Calculations on the As_Al defect in MgAl₂O₄ spinel in Fd3̄m with DD-RSH-CAM yield a nearest-neighbour As–O distance, charge state -3 of 2.07 Å, an As displacement from the ideal lattice site, charge state -3 of 0.71 Å, a nearest-neighbour As–O distance, charge state -4 of 2.10 Å and an As displacement from the ideal lattice site, charge state -4 of 0.86 Å.

Calculations on the As_O defect in rutile (TiO₂) with HSE06 hybrid DFT (remark: this charge state isn't settled) yield a nearest-neighbour As–O distance, charge state +5 of 1.74 Å, an As displacement from the ideal lattice site, charge state +5 of 1.46 Å, a nearest-neighbour As–Ti distance, charge state -1 of 2.39 Å and an As displacement from the ideal lattice site, charge state -1 of 0.63 Å.

With DD-RSH-CAM, we obtain for the As_O defect in B-Nb₂O₅ in C2/c (on the 8f site with 2 Nb neighbours at a mean 1.94 Å) (remark: this charge state isn't settled) a nearest-neighbour As–O distance, charge state +5 of 1.70 Å, an As displacement from the ideal lattice site, charge state +5 of 1.41 Å, a nearest-neighbour As–O distance, charge state +3 of 1.78 Å, an As displacement from the ideal lattice site, charge state +3 of 1.25 Å, a nearest-neighbour As–Nb distance, charge state -1 of 2.23 Å and an As displacement from the ideal lattice site, charge state -1 of 0.47 Å.

Calculations on the As_Ge defect in rutile GeO₂ with HSE06 hybrid DFT (remark: this charge state isn't settled) yield a nearest-neighbour As–O distance, charge state +1 of 1.83 Å, an As displacement from the ideal lattice site, charge state +1 of 0.00 Å, a nearest-neighbour As–O distance, charge state -1 of 2.03 Å and an As displacement from the ideal lattice site, charge state -1 of 0.00 Å.

With r2SCAN meta-GGA, we obtain for the As_O defect in beta-Ga₂O₃ in C2/m (on the 4i site with 3 Ga neighbours at a mean 1.87 Å) a nearest-neighbour As–O distance, charge state +5 of 1.79 Å, an As displacement from the ideal lattice site, charge state +5 of 1.46 Å, a nearest-neighbour As–O distance, charge state +1 of 1.97 Å, an As displacement from the ideal lattice site, charge state +1 of 0.39 Å, a nearest-neighbour As–Ga distance, charge state 0 of 2.22 Å and an As displacement from the ideal lattice site, charge state 0 of 0.22 Å.

With HSE06 hybrid DFT, we obtain for As on O's site in ZrO2 in P42/nmc a nearest-neighbour As–O distance, charge state +7 of 1.77 Å, an As displacement from the ideal lattice site, charge state +7 of 1.67 Å, a nearest-neighbour As–O distance, charge state +5 of 1.76 Å, an As displacement from the ideal lattice site, charge state +5 of 1.66 Å, a nearest-neighbour As–O distance, charge state +1 of 1.91 Å and an As displacement from the ideal lattice site, charge state +1 of 0.44 Å.

Calculations on the As_O defect in LiNbO3-type LiTaO₃ with DD-RSH-CAM yield a nearest-neighbour As–O distance, charge state +3 of 1.77 Å, an As displacement from the ideal lattice site, charge state +3 of 1.31 Å, a nearest-neighbour As–O distance, charge state +1 of 1.91 Å, an As displacement from the ideal lattice site, charge state +1 of 0.81 Å, a nearest-neighbour As–Li distance, charge state -1 of 2.29 Å and an As displacement from the ideal lattice site, charge state -1 of 0.67 Å.

With HSE06 hybrid DFT, we obtain for the As_O defect in B-Ta₂O₅ (on the 8f site with 2 Ta neighbours at a mean 1.92 Å) a nearest-neighbour As–O distance, charge state +5 of 1.69 Å, an As displacement from the ideal lattice site, charge state +5 of 1.40 Å, a nearest-neighbour As–O distance, charge state +3 of 1.78 Å, an As displacement from the ideal lattice site, charge state +3 of 1.23 Å, a nearest-neighbour As–Ta distance, charge state -1 of 2.33 Å and an As displacement from the ideal lattice site, charge state -1 of 0.93 Å.

With DD-RSH-CAM, we obtain for the As_Ce defect in ceria (CeO₂) (remark: this charge state isn't settled) a nearest-neighbour As–O distance, charge state +1 of 1.71 Å, an As displacement from the ideal lattice site, charge state +1 of 0.00 Å, a nearest-neighbour As–O distance, charge state 0 of 1.71 Å, an As displacement from the ideal lattice site, charge state 0 of 0.01 Å, a nearest-neighbour As–O distance, charge state -1 of 1.95 Å and an As displacement from the ideal lattice site, charge state -1 of 0.61 Å.

With HSE06 hybrid DFT, we obtain for the As_O defect in quartz (SiO₂) in P3₂21 a nearest-neighbour As–O distance, charge state +4 of 1.91 Å, an As displacement from the ideal lattice site, charge state +4 of 1.36 Å, a nearest-neighbour As–O distance, charge state +3 of 1.96 Å, an As displacement from the ideal lattice site, charge state +3 of 1.40 Å, a nearest-neighbour As–O distance, charge state +2 of 2.05 Å and an As displacement from the ideal lattice site, charge state +2 of 1.08 Å.

With HSE06 hybrid DFT, we obtain for the As_Al defect in YAG (Y₃Al₅O₁₂) (on the 16a site with 6 O neighbours at a mean 1.92 Å) a nearest-neighbour As–O distance, charge state +2 of 1.83 Å, an As displacement from the ideal lattice site, charge state +2 of 0.00 Å, a nearest-neighbour As–O distance, charge state 0 of 2.08 Å and an As displacement from the ideal lattice site, charge state 0 of 0.01 Å.

With HSE06 hybrid DFT, we obtain for the As_O defect in ZnInGaO₄ in R3m (on the 3a site with 1 Ga + 3 Zn neighbours at a mean 1.98 Å) (remark: this charge state isn't settled) a nearest-neighbour As–O distance, charge state +5 of 1.80 Å, an As displacement from the ideal lattice site, charge state +5 of 1.75 Å, a nearest-neighbour As–Zn distance, charge state 0 of 2.31 Å, an As displacement from the ideal lattice site, charge state 0 of 0.23 Å, a nearest-neighbour As–Zn distance, charge state -1 of 2.27 Å and an As displacement from the ideal lattice site, charge state -1 of 0.25 Å.

With r2SCAN meta-GGA, we obtain for the As_Cu defect in cuprite (Cu₂O) a nearest-neighbour As–O distance, charge state -2 of 1.80 Å and an As displacement from the ideal lattice site, charge state -2 of 0.85 Å.

With r2SCAN meta-GGA, we obtain for the As_O defect in bixbyite In₂O₃ in Ia3̄ a nearest-neighbour As–O distance, charge state +1 of 1.90 Å and an As displacement from the ideal lattice site, charge state +1 of 0.92 Å.

With r2SCAN meta-GGA, we obtain for the As_F defect in trigonal YOF a nearest-neighbour As–O distance, charge state 0 of 1.96 Å, an As displacement from the ideal lattice site, charge state 0 of 0.76 Å, a nearest-neighbour As–Y distance, charge state -1 of 2.60 Å, an As displacement from the ideal lattice site, charge state -1 of 0.16 Å, a nearest-neighbour As–Y distance, charge state -2 of 2.54 Å and an As displacement from the ideal lattice site, charge state -2 of 0.23 Å.

With DD-RSH-CAM, we obtain for the As_Ba defect in tetragonal BaTiO₃ (remark: the perfect host is probably unstable at 0 K) a nearest-neighbour As–O distance, charge state +3 of 1.72 Å, an As displacement from the ideal lattice site, charge state +3 of 1.41 Å, a nearest-neighbour As–O distance, charge state +2 of 1.81 Å, an As displacement from the ideal lattice site, charge state +2 of 1.17 Å, a nearest-neighbour As–O distance, charge state +1 of 1.81 Å and an As displacement from the ideal lattice site, charge state +1 of 0.98 Å.